harmonic transition-state theory on RPBE//rev-vdW-DF2 run on CO2* → CO* + O* on Ru(10-15) at a CO precoverage of 8.9 nm⁻², 1.35 nm² surface supercell (remark: the layer rearranges into a higher form than its reference, and a lower one may exist; the search may have missed a lower arrangement of the layer; any barrier to entering the layer is left out) finished: log10(s_r) at 300 °C, with s_r the reactive sticking coefficient without blocking by the layer = -18.5
harmonic transition-state theory on rev-vdW-DF2 run on CH3CH2OH* dissociation to CH3CHOH* and H* on the Rh(111) surface with 1.9 preadsorbed EtCp ligands per nm², 1.57 nm² surface supercell (remark: this method missed its lab check on clean surfaces' barriers; any barrier to entering the layer is left out) finished: log10(s_r) at 300 °C, with s_r the reactive sticking coefficient without blocking by the layer = -3.4
harmonic transition-state theory on RPBE//rev-vdW-DF2 run on CH3CH2I* dissociation to CH3CHI* + H* on CH2CHCH2/Mo(110) with 2.7 CH2CHCH2 species/nm², 1.12 nm² surface supercell (remark: the barrier may be too high, as the path starts above the reactants' lowest state; any barrier to entering the layer is left out; may be too fast, as any rise to the separated fragments isn't counted; a reactant or product has no intact minimum; further bonds break past the saddle) finished: log10(s_r) at 300 °C, with s_r the reactive sticking coefficient without blocking by the layer = -12.6
harmonic transition-state theory on optB88-vdW//rev-vdW-DF2 run on the reaction Ir(CH2CHCH2)(CO)3* → Ir(CH2CHCH)(CO)3* + H* on Ir(111) precovered with 5.6 CO per nm², 1.61 nm² cell (remark: the same calculation in rev-vdW-DF2 missed its lab check on clean surfaces' barriers; the barrier may be far too high, as the path may not begin at the reactant's lowest pose; may be too fast, as any rise to the separated fragments isn't counted) finished: log10(s_r) at 300 °C, with s_r the reactive sticking coefficient without blocking by the layer = 0.0
harmonic transition-state theory on optB88-vdW//rev-vdW-DF2 run on the reaction SiHCl3* → SiHCl2* + Cl* on Si-terminated tetragonal WSi2(112) precovered with 6.4 Br per nm², 1.24 nm² cell (remark: the same calculation in rev-vdW-DF2 missed its lab check on clean surfaces' barriers; the layer has a lower arrangement that the search missed; the barrier may be too high, as the path starts above the reactants' lowest state; the surface itself rearranges; the layer rearranges into a higher form than its reference, and a lower one may exist) finished: log10(s_r) at 300 °C, with s_r the reactive sticking coefficient without blocking by the layer = -17.9